Computed values

O overlayer of adatoms on Si-terminated TaSi2(10-12), supercell area of 1.53 nm²; optB88-vdW//rev-vdW-DF2 (remark: not checked against measurements; the surface itself rearranges; may be far too high, as forms that rebuild the surface were set aside); mean formation energy per adsorbate (19.6 per nm², against O2(g)) -3.81 eV
an adlayer of CH on Si-terminated IrSi(011) (axes b < a < c), 1.57 nm² cell; rev-vdW-DF2 (remark: not checked against measurements; the surface itself rearranges); mean formation energy per adsorbate (7.6 per nm², against CH4(g) and H2(g)) 1.69 eV; mean formation energy per adsorbate (10.2 per nm², against CH4(g) and H2(g)) 1.80 eV; mean formation energy per adsorbate (10.8 per nm², against CH4(g) and H2(g)) 1.88 eV; mean formation energy per adsorbate (11.4 per nm², against CH4(g) and H2(g)) 1.94 eV; mean formation energy per adsorbate (12.1 per nm², against CH4(g) and H2(g)) 1.99 eV; mean formation energy per adsorbate (12.7 per nm², against CH4(g) and H2(g)) 2.08 eV
CH3C on CoSi(100) with mixed Co/Si termination, supercell area of 1.17 nm²; RPBE//rev-vdW-DF2 (remark: not checked against measurements; the surface itself rearranges); mean formation energy per adsorbate (8.5 per nm², against CH4(g) and H2(g)) 3.29 eV; mean formation energy per adsorbate (10.2 per nm², against CH4(g) and H2(g)) 3.56 eV
Cp/NiAl(110) (Al/Ni-terminated), supercell area of 1.64 nm²; r2SCAN+rVV10//rev-vdW-DF2 (remark: not checked against measurements); mean formation energy per adsorbate (0.6 per nm², against CH4(g) and H2(g)) 5.92 eV; mean formation energy per adsorbate (1.2 per nm², against CH4(g) and H2(g)) 5.96 eV; mean formation energy per adsorbate (1.8 per nm², against CH4(g) and H2(g)) 6.05 eV; mean formation energy per adsorbate (2.4 per nm², against CH4(g) and H2(g)) 6.13 eV; mean formation energy per adsorbate (3.0 per nm², against CH4(g) and H2(g)) 6.27 eV; mean formation energy per adsorbate (4.3 per nm², against CH4(g) and H2(g)) 6.42 eV
an adlayer of atomic Cl on Al/Rh-terminated RhAl(110), 1.01 nm² cell; rev-vdW-DF2 (remark: not checked against measurements); mean formation energy per adsorbate (8.9 per nm², against Cl2(g)) -1.81 eV; mean formation energy per adsorbate (11.9 per nm², against Cl2(g)) -1.37 eV
Mo overlayer of adatoms on Si-terminated Mo3Si(110), supercell area of 1.35 nm²; rev-vdW-DF2 (remark: not checked against measurements; lies above a mixture of thinner and denser layers in rev-vdW-DF2); mean formation energy per adsorbate (3.0 per nm², against Mo(s)) 0.81 eV; mean formation energy per adsorbate (5.9 per nm², against Mo(s)) 0.66 eV; mean formation energy per adsorbate (8.9 per nm², against Mo(s)) 0.65 eV; mean formation energy per adsorbate (10.3 per nm², against Mo(s)) 0.62 eV; mean formation energy per adsorbate (11.8 per nm², against Mo(s)) 0.58 eV; mean formation energy per adsorbate (13.3 per nm², against Mo(s)) 0.55 eV
layer of adsorbed CH3O on the Al-terminated γ-TiAl(110) slab, supercell area of 1.37 nm²; rev-vdW-DF2 (remark: not checked against measurements; the surface itself rearranges); mean formation energy per adsorbate (7.3 per nm², against CH4(g), H2O(g) and H2(g)) -0.20 eV
P overlayer of adatoms on Al-terminated RuAl(100), supercell area of 1.07 nm²; optB88-vdW//rev-vdW-DF2 (remark: not checked against measurements); mean formation energy per adsorbate (16.7 per nm², against PH3(g) and H2(g)) -0.29 eV; mean formation energy per adsorbate (22.3 per nm², against PH3(g) and H2(g)) 0.17 eV
adlayer of dmap on Al-terminated θ-CuAl2(001), 1.83 nm² cell, dmap: 1-dimethylamino-2-propoxide; rev-vdW-DF2 (remark: not checked against measurements; the surface itself rearranges; at best metastable in rev-vdW-DF2; may be far too high, as forms that rebuild the surface were set aside); mean formation energy per adsorbate (5.5 per nm², against CH4(g), H2O(g), NH3(g) and H2(g)) 4.30 eV
CH3O on Ir(211), supercell area of 1.09 nm²; r2SCAN+rVV10//rev-vdW-DF2 (remark: the surface itself rearranges; a forced packing, past saturation); mean formation energy per adsorbate (13.7 per nm², against CH4(g), H2O(g) and H2(g)) 1.91 eV
CN adlayer on the Si-terminated HfSi(210) surface (b < c < a), supercell area of 1.07 nm²; optB88-vdW//rev-vdW-DF2 (remark: not checked against measurements); mean formation energy per adsorbate (0.9 per nm², against CH4(g), NH3(g) and H2(g)) 1.75 eV; mean formation energy per adsorbate (1.9 per nm², against CH4(g), NH3(g) and H2(g)) 1.83 eV; mean formation energy per adsorbate (3.7 per nm², against CH4(g), NH3(g) and H2(g)) 1.87 eV; mean formation energy per adsorbate (5.6 per nm², against CH4(g), NH3(g) and H2(g)) 2.00 eV; mean formation energy per adsorbate (13.1 per nm², against CH4(g), NH3(g) and H2(g)) 3.12 eV
CH3O/ZrSi2(021) adlayer (Si-terminated substrate, axes c < a < b), supercell area of 0.92 nm²; rev-vdW-DF2 (remark: not checked against measurements); mean formation energy per adsorbate (1.1 per nm², against CH4(g), H2O(g) and H2(g)) -0.50 eV; mean formation energy per adsorbate (3.3 per nm², against CH4(g), H2O(g) and H2(g)) -0.37 eV
layer of adsorbed Cl atoms on Mo/Si-terminated tetragonal MoSi2(110), supercell area of 1.25 nm²; optB88-vdW//rev-vdW-DF2 (remark: not checked against measurements; at best metastable in rev-vdW-DF2); mean formation energy per adsorbate (12.8 per nm², against Cl2(g)) -1.30 eV
an adlayer of NH2 on Si/Ti-terminated C54-TiSi2(131) (axes a < b < c), 1.11 nm² cell; rev-vdW-DF2 (remark: not checked against measurements; at best metastable in rev-vdW-DF2; lies above a mixture of thinner and denser layers in rev-vdW-DF2); mean formation energy per adsorbate (13.6 per nm², against NH3(g) and H2(g)) -0.29 eV
P adatom overlayer on Mo(110), supercell area of 1.12 nm²; RPBE//rev-vdW-DF2; mean formation energy per adsorbate (0.9 per nm², against PH3(g) and H2(g)) -2.07 eV; mean formation energy per adsorbate (2.7 per nm², against PH3(g) and H2(g)) -2.13 eV; mean formation energy per adsorbate (5.3 per nm², against PH3(g) and H2(g)) -1.81 eV; mean formation energy per adsorbate (8.0 per nm², against PH3(g) and H2(g)) -1.55 eV; mean formation energy per adsorbate (10.7 per nm², against PH3(g) and H2(g)) -1.26 eV; mean formation energy per adsorbate (12.5 per nm², against PH3(g) and H2(g)) -1.08 eV
CH3O(ads) layer on TaN(10-11) (ε phase, N-term.), supercell area of 1.12 nm²; optB88-vdW//rev-vdW-DF2 (remark: not checked against measurements; the surface itself rearranges; a forced packing, past saturation); mean formation energy per adsorbate (11.6 per nm², against CH4(g), H2O(g) and H2(g)) -0.11 eV; mean formation energy per adsorbate (12.5 per nm², against CH4(g), H2O(g) and H2(g)) 0.16 eV
an adlayer of Me-amd on Ni/Si-terminated NiSi(010) (axes b < a < c), 1.16 nm² cell, Me-amd: N,N'-dimethylacetamidinate; rev-vdW-DF2 (remark: not checked against measurements; at best metastable in rev-vdW-DF2; a forced packing, past saturation); mean formation energy per adsorbate (4.3 per nm², against CH4(g), NH3(g) and H2(g)) 3.68 eV
an adlayer of atomic F on Pt(111), 1.29 nm² cell; rev-vdW-DF2; mean formation energy per adsorbate (14.8 per nm², against F2(g)) -1.73 eV; mean formation energy per adsorbate (17.1 per nm², against F2(g)) -1.43 eV; mean formation energy per adsorbate (17.9 per nm², against F2(g)) -1.34 eV
an adlayer of CHC on Al-terminated Al3Ta(110), 1.4 nm² cell; rev-vdW-DF2 (remark: not checked against measurements; the surface itself rearranges; may be far too high, as forms that rebuild the surface were set aside); mean formation energy per adsorbate (10.8 per nm², against CH4(g) and H2(g)) 3.61 eV
O adatom overlayer on Rh(111), supercell area of 1.01 nm²; r2SCAN+rVV10//rev-vdW-DF2 (remark: the slab's lower magnetic state isn't used); mean formation energy per adsorbate (1.0 per nm², against O2(g)) -2.32 eV; mean formation energy per adsorbate (4.0 per nm², against O2(g)) -2.25 eV; mean formation energy per adsorbate (6.0 per nm², against O2(g)) -2.14 eV; mean formation energy per adsorbate (7.9 per nm², against O2(g)) -2.08 eV; mean formation energy per adsorbate (9.9 per nm², against O2(g)) -1.92 eV; mean formation energy per adsorbate (11.9 per nm², against O2(g)) -1.77 eV
an adlayer of CN on Al/Co-terminated CoAl(110), 0.91 nm² cell; r2SCAN+rVV10//rev-vdW-DF2 (remark: not checked against measurements; the surface itself rearranges; at best metastable in rev-vdW-DF2; the energy of spin polarization is rev-vdW-DF2's; the slab's lower magnetic state isn't used); mean formation energy per adsorbate (7.7 per nm², against CH4(g), NH3(g) and H2(g)) 2.21 eV
CHC on Ti5Si3(0001) with mixed Si/Ti termination, supercell area of 1.44 nm²; r2SCAN+rVV10//rev-vdW-DF2 (remark: not checked against measurements; run without spin, with rev-vdW-DF2's change with spin added); mean formation energy per adsorbate (4.2 per nm², against CH4(g) and H2(g)) 2.31 eV
F adlayer on the mixed N/Ti-terminated TiN(100) surface, supercell area of 1.07 nm²; RPBE//rev-vdW-DF2 (remark: not checked against measurements); mean formation energy per adsorbate (0.9 per nm², against F2(g)) -4.16 eV; mean formation energy per adsorbate (3.7 per nm², against F2(g)) -4.06 eV; mean formation energy per adsorbate (5.6 per nm², against F2(g)) -3.97 eV; mean formation energy per adsorbate (7.5 per nm², against F2(g)) -3.87 eV; mean formation energy per adsorbate (9.3 per nm², against F2(g)) -3.79 eV; mean formation energy per adsorbate (11.2 per nm², against F2(g)) -3.75 eV
adlayer of CN on silicon-terminated RhSi (011) of MnP prototype (lattice constants b < a < c), supercell area of 1.58 nm²; RPBE//rev-vdW-DF2 (remark: not checked against measurements; the surface itself rearranges; at best metastable in rev-vdW-DF2); mean formation energy per adsorbate (11.4 per nm², against CH4(g), NH3(g) and H2(g)) 3.61 eV